At the RPBE ΔSCF on r2SCAN+rVV10 geometries level, a surface Ta atom (bonded to 5 N, and to O of the adsorbate; 0.3 Å below the adsorbate-free surface's top heavy atom; one of 2 alike) beside intact adsorbed MoO2Cl2 on bare cubic TaN(100), distorted (coverage 0.65 per nm²) (remark: its lab check passed, but had no case like this; the thin slab distorts; the surface is metastable, as it has a lower form; the slab is probably too thin, so it may be 0.4 eV off; its calibration, in a metal, may not carry over) shows a Ta 4f7/2 BE (vs. EF, one-point calibration to experiment) of 24.08 eV.